DFT-r2SCAN run on In6BP5As2 in I4mm finished: volume per atom = 20.9 Å^3/atom
DFT (LDA) run on Cd2PCl in P4mm, No. 99 finished: volume per atom = 22.1 Å^3/atom
PBE+D3(BJ) run on Sn3HfS3Se5 in Pm, No. 6, -2.25% biaxial strain in the (001) plane finished: a-axis lattice constant = 6.397 angstrom, cell parameter along the b axis = 3.654 angstrom, cell parameter along the c axis = 12.19 angstrom, mass density = 5.978 g/cm³, mean nearest-neighbour (NN) spacing = 2.604 angstrom, minimum first-shell coordination distance d_min of Se = 2.661 angstrom
DFT (LDA) run on Ti2GeSi3 in P2/c, No. 13, +2% biaxial strain in the (001) plane finished: computed electronic band gap = 0.00 eV
MACE-MPA-0 (machine-learned potential) run on PbSi11 in P3m1, No. 156 finished: volume per atom = 21.9 Å^3/atom
DFT-PBEsol run on SnSiO4 in Pc, +4.5% biaxial strain in the (001) plane finished: electron effective mass = 0.61 m_e
DFT (LDA) run on WMoS4, nanosheet finished: computed electronic band gap = 1.85 eV
DFT-PBE run on 6H-carborundum in P6_3mc, No. 186, +3.6% shear strain between [11-20] and [0001] finished: mean nearest-neighbour (NN) spacing = 1.885 angstrom, minimum first-shell coordination distance d_min of Si = 1.884 angstrom, largest Si–ligand distance in the first coordination shell = 1.909 angstrom